DFT results

YbIrSb [Pnma] | r²SCAN (remark: the magnetic order is undecided) | max. atomic moment 0.28 μ_B | μ_0M_s 0.05 T | abs((N_↑ − N_↓)/(N_↑ + N_↓)) at EF 64 % | magnetic energy difference ΔE = E_other − EFM (lowest-energy other order) 0.0 meV per magnetic atom
wurtzite gallium(III) nitride [P63mc], neutral V_N center | r²SCAN | change in net magnetic moment per vacancy 0.00 μ_B
Ti4SiN2(130) surface [Cmcm] | r²SCAN | specific surface energy 1.69 J m-2
PtSi15C16 [Cm] | r²SCAN | max. atomic moment 0.38 μ_B | μ_0M_s 0.00 T | magnetic energy difference ΔE = E_other − EFM (lowest-energy other order) -20 meV per magnetic atom
Al2S3 (aluminium sulphide) [Cc] | DD-r2SCANH | DD-r²SCANH direct–fundamental gap difference Eg,dir − Eg 0.00 eV
Ti4NiC2(110) surface [I4/mmm] | r²SCAN | work function 3.98 eV
CuMg3O4 [I4/mcm] | r2SCAN, harmonic | lowest Γ-point optical phonon frequency (r2SCAN, negative if imaginary) 175 cm⁻¹ | max. phonon frequency at q = 0 (r2SCAN, without NAC) 560 cm⁻¹ | ω_min at cell-doubling q-points (r2SCAN, negative if imaginary) 143 cm⁻¹ | frequency of the most unstable phonon mode from r2SCAN (negative, or 0 if all modes are stable) 0 cm⁻¹ | ω_max (r2SCAN) 614 cm⁻¹ | centre of gravity of the r²SCAN vibrational density of states 367 cm⁻¹
Ca2GeO4 [Pnma] | r²SCAN | r2SCAN high-frequency relative permittivity 2.99